Task: estimate the PBEsol ΔSCF on r2SCAN+rVV10 geometries result for a surface Hf atom (bonded to 6 O, and to Cl of the adsorbate; 1.1 Å below the adsorbate-free surface's top heavy atom; Hf-O 1.96 to 2.26 Å, Hf-adsorbate Cl 2.83 Å) beside intact adsorbed SiCl4 on hydroxylated monoclinic HfO2 (001) facet with 7.6 μ-OH groups per nm² (coverage 0.95 per nm²) (remark: its lab check passed, but had no case like this; less sure for a transition metal in a compound).
Answer: Hf 4f7/2 CLS relative to the substrate component 0.01 eV